Calculated properties

## O vacancy with added N near the interface of amorphous HfO2 on monolayer WSe2, 2.0 Å deep in a-HfO2, measured from interface 1
HSE06+D3(BJ) results
remark: one site in one model; shallow levels aren't counted; includes a wider rearrangement of the stack
charge state of lowest formation energy for EF at the WSe2 monolayer VBM: 1 e
energetically favored charge state for a Fermi energy at the bottom of the conduction band of single-layer WSe2: -1 e